Simulation summary

Ru(Me-amd)2(CO)2 adsorbed on Ru(10-15) precovered with 1.8 Me-amd per nm², 1.69 nm² cell, Me-amd: N,N'-dimethylacetamidinate by RPBE//rev-vdW-DF2 (remark: the same calculation in rev-vdW-DF2 missed its lab check on clean surfaces) => E_ads (negative if bound) 0.99 eV